DFT results

Al4 Ni1 Ru1 [R-3m, #166] by MACE-MPA-0 (machine-learned potential) -> minimum optical phonon frequency ω_min at the Γ point (imaginary modes negative) 86.00 cm^-1
Hf2ZrS6 [C2/m], -3% biaxial strain in the (001) plane by PBE+D3(BJ) -> minimum optical phonon frequency ω_min at the Γ point (imaginary modes negative) 55.47 cm^-1
B1 Nb4 P1 Te2 [P-3m1, #164] by SevenNet-l3i5 (machine-learned potential) -> minimum optical phonon frequency ω_min at the Γ point (imaginary modes negative) 54.54 cm^-1
Co3 Nb1 Rh3 W1 [P-4m2, #115] by SevenNet-0 (machine-learned potential) -> minimum optical phonon frequency ω_min at the Γ point (imaginary modes negative) 66.00 cm^-1
Hf3 Mo1 N6 Ti2 [C2/m, #12] by PET-OMAD-S (machine-learned potential) -> minimum optical phonon frequency ω_min at the Γ point (imaginary modes negative) -118.8 cm^-1
Ga2TeSe, sheet, +2% uniaxial strain along a shortest lattice vector, other dimensions held by PET-OMat-S (machine-learned potential) -> minimum optical phonon frequency ω_min at the Γ point (imaginary modes negative) 47.12 cm^-1
hexagonal-diamond germanium, biaxially strained by +1.2% in the (10-10) plane by r2SCAN -> minimum optical phonon frequency ω_min at the Γ point (imaginary modes negative) 59.28 cm^-1
FeSe, sheet by r2SCAN (remark: doubtful) -> minimum optical phonon frequency ω_min at the Γ point (imaginary modes negative) 147.4 cm^-1
Al4PN3 [P-43m] by MACE-MPA-0 (machine-learned potential) -> minimum optical phonon frequency ω_min at the Γ point (imaginary modes negative) 215.7 cm^-1
ordered Sc0.25In0.25Al0.5N [P3m1, #156], under 1.5 GPa by PBEsol -> minimum optical phonon frequency ω_min at the Γ point (imaginary modes negative) 73.51 cm^-1, mean electronic dielectric constant ε∞ 5.944, mean long-wavelength refractive index 2.438
lead titanate [Amm2, #38], biaxially strained by +1.5% in the (001) plane by PBE -> minimum optical phonon frequency ω_min at the Γ point (imaginary modes negative) 31.62 cm^-1
Cd2 Pb1 S4 Sn1 [Cmmm, #65] by PET-OMAD-S (machine-learned potential) -> minimum optical phonon frequency ω_min at the Γ point (imaginary modes negative) 29.54 cm^-1
Cu1 O1 S1 Y1 [Pmm2, #25], biaxially strained by +2.4% in the (001) plane by PBE -> minimum optical phonon frequency ω_min at the Γ point (imaginary modes negative) 76.72 cm^-1
WSSe [P-3m1], +2.4% uniaxial strain along [1-100], other dimensions held by PET-MAD-S 1.6+D3(BJ) (machine-learned potential) -> minimum optical phonon frequency ω_min at the Γ point (imaginary modes negative) 15.58 cm^-1
zinc germanium nitride [R3m, #160], biaxially strained by -1.6% in the (0001) plane by PET-OMAD-S (machine-learned potential) -> minimum optical phonon frequency ω_min at the Γ point (imaginary modes negative) 110.8 cm^-1
WMoS3Se [P3m1], at 3 GPa by PBE+D3(BJ) -> minimum optical phonon frequency ω_min at the Γ point (imaginary modes negative) 39.78 cm^-1
Hf1 Si5 Ta2 Ti2 [R3m, #160] by PET-OMAD-S (machine-learned potential) -> minimum optical phonon frequency ω_min at the Γ point (imaginary modes negative) 72.19 cm^-1
ordered Sn0.25Si0.75 [P-4m2, #115], biaxially strained by -1.5% in the (001) plane by GFN1-xTB (tight binding) -> minimum optical phonon frequency ω_min at the Γ point (imaginary modes negative) 70.64 cm^-1
ordered Sr0.5Ca0.5ZrO3 [P4mm, #99] by rigid-ion Morse (force field) (remark: doubtful) -> minimum optical phonon frequency ω_min at the Γ point (imaginary modes negative) -84.71 cm^-1
ordered CdS0.25Se0.25Te0.5 [Pmm2, #25] by PET-MAD-S 1.6 (machine-learned potential) -> minimum optical phonon frequency ω_min at the Γ point (imaginary modes negative) -37.43 cm^-1
La1 Na1 O6 Zr2 [P4/mmm, #123] by SevenNet-l3i5 (machine-learned potential) -> minimum optical phonon frequency ω_min at the Γ point (imaginary modes negative) -113.7 cm^-1
Pb9 Si3 Sn4 [P3m1, #156] by PET-MAD-S 1.6 (machine-learned potential) -> minimum optical phonon frequency ω_min at the Γ point (imaginary modes negative) 12.93 cm^-1
Fe1 Mn1 W2 [P4/mmm, #123] by PET-OMat-S (machine-learned potential) -> minimum optical phonon frequency ω_min at the Γ point (imaginary modes negative) 109.1 cm^-1
Ag1 Co1 O4 [Amm2, #38] by SevenNet-0 (machine-learned potential) (remark: doubtful: it relaxed to a cell whose proportions differ from the given one's by over 8%) -> minimum optical phonon frequency ω_min at the Γ point (imaginary modes negative) -84.04 cm^-1
Pb6 Se1 Sn1 Te6 [R3m, #160] by PET-OMAD-S (machine-learned potential) -> minimum optical phonon frequency ω_min at the Γ point (imaginary modes negative) 24.10 cm^-1
Al1 Co1 Mn1 Nb1 [F-43m, #216] by LDA -> minimum optical phonon frequency ω_min at the Γ point (imaginary modes negative) 225.4 cm^-1
ordered PbHf0.5Ti0.5O3 [Amm2, #38] by SevenNet-l3i5 (machine-learned potential) -> minimum optical phonon frequency ω_min at the Γ point (imaginary modes negative) -47.17 cm^-1
Cd4 Hg2 Se3 Te3 [P3m1, #156] by PBEsol -> minimum optical phonon frequency ω_min at the Γ point (imaginary modes negative) 18.00 cm^-1
SnGeAs2 [I-42d] by PET-MAD-S 1.6 (machine-learned potential) (remark: doubtful: it relaxed to a cell whose proportions differ from the given one's by over 8%) -> minimum optical phonon frequency ω_min at the Γ point (imaginary modes negative) 26.03 cm^-1
Co6 Ta1 Ti1 [P-6m2, #187] by PET-OMat-S (machine-learned potential) -> minimum optical phonon frequency ω_min at the Γ point (imaginary modes negative) 100.0 cm^-1
Cd1 O2 Sr1 [R-3m, #166] by SevenNet-l3i5 (machine-learned potential) -> minimum optical phonon frequency ω_min at the Γ point (imaginary modes negative) 89.72 cm^-1
Nb2TiRe [P2/m], -2.4% biaxial strain in the (001) plane by PET-OMAD-S (machine-learned potential) -> minimum optical phonon frequency ω_min at the Γ point (imaginary modes negative) 143.9 cm^-1